DFT results

Within RPBE, diffusion of the interstitial O along the Σ5 (210)[001] symmetric tilt grain boundary in L12 Al3Sc (remark: not checked against measurements) is found to have a ΔE_seg (reference: same defect in bulk Al3Sc, negative = segregation favored) of -0.66 eV.